Computed values

r²SCAN predicts that monoclinic Nb3CoNi7 (space group Cm) (remark: doubtful: it includes the strain energy of another functional's geometry) has a mixing energy relative to Nb3Co8 and Nb3Ni8 in the C2/m structure of 4.918 meV atom⁻¹.
revPBE gives Cd_Li in γ-LiAlO2 (12.5% Cd) (remark: doubtful) a total spin magnetic moment of the cell of 0.260 Bohr magnetons and a maximum site-projected spin moment of 0.083 Bohr magnetons.
PBE+D3(BJ) predicts that v_Mo× (site 2 of 2) in orthorhombic WMo3S8 (space group Imm2) (24-atom cell) has an average outward displacement of the defect's nearest neighbors of -0.006 Å and a maximum change in position of a host atom of 0.051 Å.
PET-OMat-S (machine-learned potential) gives cubic CsBa (space group Pm-3m) an average volume per atom of 84.1 A^3/atom.
GGA-PBE gives P_S (3-fold site) in a sheet of Bi4S3Te3 (1 in 6) an a of 4.221 Å, a cell length b of 7.360 Å, a separation of the outermost nuclei along the surface normal of 7.405 Å, an average distance from the dopant site to its 3 nearest neighbors of 2.742 Å and an areal strain based on area per atom of -0.485 %.
GGA-PBE gives the (010) surface of orthorhombic NiSi (space group Pnma) (5.1 Å film) a density of states N(E) averaged over approximately E_F ± 0.2 eV of 0.419 states/eV per atom.
PET-MAD-S 1.6 (machine-learned potential) predicts that the (110) surface of chalcopyrite CuInSe2 (6.1 Å film) has a surface energy σ of 0.41 J m⁻².
r²SCAN gives the (100) surface of WMoSi4 (space group Cmmm) (9.0 Å film) a workfunction of 4.25 eV.
r²SCAN+D3(BJ)-ATM gives the (100) surface of tetragonal KNa2AsO4 (space group I-42m) (5.7 Å film) a conduction band minimum below the vacuum level of 2.19 eV.
GGA-PBEsol predicts that the (100) surface of orthorhombic ZrNiSi2 (space group Pmn2_1) (7.7 Å film) has a workfunction of 4.09 eV.
r²SCAN predicts that monoclinic LiNbO3 (space group C2/c) has an average ε_∞ of 3.986 and a zero-frequency electronic refractive index (directional average) of 1.997. Experimentally, LiNbO3 (R3c) has an electronic permittivity of 4.5 (single crystal, at 1060 nm, square of refractive index at 1.06 um) and a refractive index of 2.23.
r²SCAN predicts that tetragonal Ba2FeNbO6 (space group P4/mmm) (remark: not the ground state) has a density of states N(E) averaged over approximately E_F ± 0.4 eV of 0.101 states/eV per atom, an electron spin polarization in an energy window around E_F of -42.21 % and a maximum site-projected spin moment of 3.882 Bohr magnetons.
GGA-PBEsol gives N_C× in rhombohedral TiTaCN (space group R3m) (28-atom cell, from the pure elements) a defect formation energy of -1.27 eV.
GGA-PBE predicts that the (010) surface of PdNiGeSi (space group Pmc21) (17.8 Å film) (remark: doubtful: it includes the strain energy of another functional's geometry) has a surface energy σ of 1.52 J m⁻².
GGA-PBE predicts that v_O× (next to 1 Cd and 3 Mg) in trigonal MgCdZnO3 (space group P3m1) (24-atom cell) has an average outward displacement of the defect's nearest neighbors of -0.029 Å and a maximum change in position of a host atom of 0.354 Å.
HSE06@PBE predicts that the (100) surface of tetragonal In3P2As (space group I-4m2) (8.4 Å film) has a conduction band minimum below the vacuum level of 3.72 eV.
HSE06@PBE predicts that the (11-20) surface of alpha-AlH3 (6.7 Å film) has a conduction band minimum below the vacuum level of 3.86 eV.
PBE+D3(BJ) gives an ultrathin sheet of monoclinic HfTiN2Cl2 (space group P2_1/m) (1 layer) a ΔH_f of -1.74 eV/atom.
GGA-PBE predicts that the (11-20) surface of rhombohedral MgO2 (space group R-3m) (4.8 Å film) has an ionization energy of 4.20 eV.
DFT-LDA gives the (11-20) surface of rhombohedral SnGe3 (space group R3m) (8.5 Å film, hydrogen-capped) (remark: doubtful: it includes the strain energy of another functional's geometry) a surface energy referenced to the bulk and molecular H2 of 0.295 J m⁻².
GGA-PBEsol gives the (11-20) surface of rhombohedral SrPtZnGa (space group R3m) (4.4 Å film) (remark: doubtful) a density of states N(E) averaged over approximately E_F ± 0.2 eV of 0.665 states/eV per atom.
DFT-LDA gives the (11-20) surface of rhombohedral In3Al2As5 (space group R3m) (8.4 Å film) (remark: doubtful: it includes the strain energy of another functional's geometry) a surface energy σ of 0.68 J m⁻².
PBEsol+D3(BJ) gives monoclinic InBiSbAsSeTe5 (space group Pm) (remark: doubtful: it includes the strain energy of another functional's geometry) a ΔH_f of -0.15 eV/atom.
GGA-PBEsol gives the (100) surface of tetragonal LaScGe (space group I4/mmm) (4.3 Å film) a density of states N(E) averaged over approximately E_F ± 0.2 eV of 1.231 states/eV per atom.
DFT-LDA gives orthorhombic Bi2SeSCl2 (space group Pmc2_1) (remark: doubtful: it includes the strain energy of another functional's geometry) a ΔH_f of -0.76 eV/atom.
PBE+D3(BJ) predicts that v_S× (site 2 of 2) in trigonal Mo2S2SeTe (space group P3m1) (24-atom cell) (remark: doubtful) has a total spin magnetic moment of the cell of 0.140 Bohr magnetons and a maximum site-projected spin moment of 0.044 Bohr magnetons.
DFT-LDA predicts that a sheet of MoSTe (space group Cm) (1 layer) (remark: doubtful: it includes the strain energy of another functional's geometry) has a ΔH_f of -0.64 eV/atom.
r²SCAN gives Sb substituting for Sn in SnGe5Si2 (space group P3m1) (1 in 4) an a of 4.039 Å, a unit-cell parameter c of 13.30 Å, an average distance from the dopant site to its 4 nearest neighbors of 2.633 Å and a ΔV_atom/V_atom of 0.216 %.
non-SCC DFTB+LJ (tight binding) predicts that an ultrathin sheet of hexagonal BN (space group P-6m2) (3 layers) has an electron effective mass m* of 0.53 m_e.
DFT-LDA predicts that Te_I in tetragonal Cs2FI (space group P4/mbm) (1 in 8) has a total spin magnetic moment of the cell of 1 Bohr magnetons and a maximum site-projected spin moment of 0.722 Bohr magnetons.
r²SCAN predicts that orthorhombic K2AgBi (space group Cmcm) has a hole conductivity effective mass (directional harmonic mean) of 1.358 m_e.
GGA-PBEsol gives the (100) surface of W2CoB2 (space group Immm) (7.9 Å film) a ⟨d_NN⟩ of 2.055 Å, a film thickness t from the outermost nuclear positions of 6.315 Å and a shortest nearest-neighbor distance of 1.643 Å.